Compound; Case; Functional; Remark; Result
interstitial N at the coincidence interface of C54 TiSi2(001) with Ta-terminated WC-type TaN(0001); most stable site, one solute atom per 1.38 nm², matched at 7:19 surface cells, rotated by 4.2°, TaN strained by -1.2% and -1.8%, with a the shortest axis and c the longest; r²SCAN; "an idealized interface, with no sites tried inside the TaN; the host has moments that may be an artifact"; "closest N-Si separation at the solute atom 1.90 Å; closest N-Ti separation at the solute atom 1.95 Å; closest N-Ta separation at the solute atom 2.06 Å; Bader charge of solute N -1.88 e; atomic volume of the N solute (Voronoi) 9.7 Å³"
NiAl(110)/3C-SiC(111) CSL heterointerface (Si-terminated SiC) with interstitial N; most stable solute position, Γ = 1/1.16 atoms/nm², 10:14 interface supercell, twisted by 10.9°, SiC lattice strained 1.4% and -0.6%; r²SCAN; an idealized interface, with no sites tried inside the SiC; "closest N-Si separation at the solute atom 1.71 Å; closest N-Al separation at the solute atom 1.83 Å; closest N-Ni separation at the solute atom 2.00 Å; Bader charge of solute N -2.25 e; atomic volume of the N solute (Voronoi) 9.2 Å³"